- HNEt2 adsorbed on hydroxylated monoclinic ZrO2(-111), with 4.5 bridging OH per nm², molecularly adsorbed at 0.75 per nm²: r²SCAN+rVV10 slab deformation energy 0.19 eV, ΔE_def of the adsorbate 0.14 eV, adsorbate-surface interaction energy E_int at the adsorbed geometry -1.68 eV, nonlocal correlation contribution to the adsorption energy (dispersion) -0.45 eV
- SiH₂Cl adsorbed on the (101̄2) facet of TaSi₂ with Si as the terminating layer: rev-vdW-DF2 (remark: this method missed its lab check) formation energy referenced to gas-phase SiH₄, HCl and H₂ -1.77 eV
- gas-phase reaction CF3Cl → CF3 + Cl: ωB97M-V//PBE0-D3(BJ) DH_298 (bond dissociation enthalpy) 369.1 kJ mol⁻¹, ΔGr at 298 K and 1 bar 326 kJ mol⁻¹, ΔGr at 500 K and 1 bar 297 kJ mol⁻¹, ΔGr at 700 K and 1 bar 268 kJ mol⁻¹
- Ir in Fm3̄m, (111)[112̄] shear loading, all other σij = 0: r2SCAN (remark: past the first instability in r2SCAN) shear force per unit deformed area at 12.2% shear strain 19.4 GPa, shear force per unit deformed area at 14% shear strain 20.0 GPa, shear force per unit deformed area at 15% shear strain 20.1 GPa, shear force per unit deformed area at 17.5% shear strain 19.5 GPa
- tin–cesium neutral-atom pair in isolation, lowest-energy state found, with respect to the isolated atoms: scalar-relativistic CCSD(T) (remark: not checked against measurements) pair potential V(r) at r = 0.45 Å 4994.0 eV, pair potential V(r) at r = 0.5 Å 3691.0 eV, pair potential V(r) at r = 0.6 Å 2071.1 eV, pair potential V(r) at r = 0.7 Å 1232.6 eV, pair potential V(r) at r = 0.8 Å 785.9 eV, pair potential V(r) at r = 0.9 Å 501.7 eV
- single Bi atom on freestanding 1H-WSe₂ monolayer with one Se vacancy in the top Se layer, landing site when arriving from above: r²SCAN+rVV10 (remark: this method missed its lab check) signed height from the midplane of the layer, positive above 2.14 Å
- bare monoclinic HfO2(001), ordered monolayer of the amine C6H7N (R-NH2 → RNH2*, R = phenyl), 2.53 molecules per nm², 2 per cell: r²SCAN+rVV10 on rev-vdW-DF2 geometries (remark: this kind of calculation missed its lab check; such changes were mostly too negative; includes a rearrangement of the surface) ΔWF upon coating (vacuum-level offset, band bending not included) -1.51 eV
- film of SiO₂ on (001) Si₀.₇₅Ge₀.₂₅ fully strained to Si, Si atom (bonded to 1 H at 1.59 Å, 2 Si at 2.36 to 2.38 Å and 1 Ge at 2.38 Å; bonded to the added H; 3.0 Å into the Si0.75Ge0.25 from the interface) at interstitial H (charge +1; 3.8 Å into the Si0.75Ge0.25 from the interface) in a stack: HSE06 (remark: one small model of the interface; the alloy is an ordered stand-in) ground-state intrinsic atomic orbital (IAO) charge on the silicon atom 0.24 e
- OH-covered Cu₂O(100) (5.6 bridging OH per nm²), a model for native Cu oxide, reaction O-H* + Hf(NO3)4 → O-Hf(NO3)3* + HNO3, at a gas pressure of 10 Pa, in a 1.43 nm² simulation cell: transition-state theory on HSE06-D3(BJ)//r²SCAN+rVV10 (remark: r2SCAN+rVV10 missed its lab check on sticking probabilities) Arrhenius activation energy of the surface reaction starting from the adsorbed state at 250 °C 0.45 eV, log10(k/s⁻¹) from the adsorbed state at 250 °C 8.9, common logarithm of the rate coefficient for the reverse process (per second) at 250 °C 12.5, log10 of the fraction of impinging molecules that react at 250 °C 0.0
- GaAl7N8 in Cm, C on Al's site, an ordered alloy, on the 4b site with 4 N neighbours at a mean 1.89 Å: HSE06 (remark: this method missed its lab check on levels) zero-phonon transition energy for hole capture by the q = 0 defect 3.76 eV, Franck–Condon relaxation energy on hole trapping by the 0 charge state 1.23 eV, ⟨ħω⟩ (h⁺ capture, initial q = 0) 76 meV, lower bound on the Huang–Rhys factor S for hole capture in charge state 0 16.2, classical barrier for nonradiative hole capture in charge state 0 1.31 eV, Eem (radiative h⁺ capture, initial charge 0) 2.53 eV
- clean α-Al₂O₃(0001) surface, ordered monolayer of the sulfonic acid C4H10O3S (R-SO3H → RSO3* + H*, R = butyl, H* on a surface anion), 2-molecule cell, 3.41 molecules/nm²: BEEF-vdW on rev-vdW-DF2 geometries (remark: not checked against measurements) monolayer formation energy per molecule from the uncoated substrate and the vapor (negative values favorable) -3.00 eV
- cyclo[C(CC)CCHCHCH]* → CCHCHCHCCC* on the Al/Ni-terminated (110) surface of NiAl: optB88-vdW//rev-vdW-DF2 (remark: the same calculation in rev-vdW-DF2 missed its lab check) energy barrier for the surface reaction from the adsorbed initial state 1.53 eV
- surface reaction Mo(NH₃)F₅(ads) → Mo(NH₂)F₅(ads) + H(ads) on the Mo/N-terminated (001) plane of β-Mo₂N: harmonic transition-state theory on rev-vdW-DF2 (remark: this method missed its lab check on barriers) log10 of the rate constant of the forward reaction in s⁻¹ at 200 °C 1.5, log10 of the rate constant of the forward reaction in s⁻¹ at 300 °C 3.5, log10 of the rate constant of the forward reaction in s⁻¹ at 400 °C 5.0, log10 kb (s⁻¹ per site, unit coverages) at 300 °C 1.0
- SiHF* → SiF* + H* on Si/Ti-terminated Ti₅Si₃(0001): harmonic transition-state theory on RPBE//rev-vdW-DF2 (remark: the program warned about an electronic state; the barrier may be too low, as DFT didn't follow the whole path) log10 of the rate constant of the forward reaction in s⁻¹ at 200 °C 4.6, log10 of the rate constant of the forward reaction in s⁻¹ at 300 °C 6.1, log10 of the rate constant of the forward reaction in s⁻¹ at 400 °C 7.1
- Mo₃Si-on-Mo₃Si(110) thermal ALD (Si-terminated starting surface, MoCl₄ pulse, then SiH₄ pulse, then H₂ pulse), doses: 10 Pa for 2 s then 100 Pa for 10 s then 100 Pa for 10 s, with 5 s purges: a mean-field microkinetic model on RPBE//rev-vdW-DF2 (worse than guessing on published processes) (remark: this model missed its lab check; some by-products' volatility is assumed; self-limited growth, off the film's composition; the amount may depend on the film's assumed reach) net Mo loading per cycle at T = 200 °C 8.6 atoms/nm², net Si loading per cycle at T = 200 °C 17 atoms/nm², net Mo loading per cycle at T = 300 °C 9.5 atoms/nm², net Si loading per cycle at T = 300 °C 19 atoms/nm², net Mo loading per cycle at T = 400 °C 9.1 atoms/nm², net Si loading per cycle at T = 400 °C 18 atoms/nm²
- CoAl in Pm3̄m, freestanding 1.2 nm (110) film, 6 layers of atoms, upper face decorated with ordered oxygen adatoms at an areal density of 8.9 nm⁻²: RPBE on rescaled PBEsol geometries (remark: this method missed its lab check on elements' work functions) electron work function W, mean of the top and bottom sides 5.21 eV